Simulation summary

Formula, Space group, System, Method, Calculated E_gap [eV]
PdGaO2, #166, "(11-20) slab, film thickness 7.3 Å", r2SCAN meta-GGA, 0.0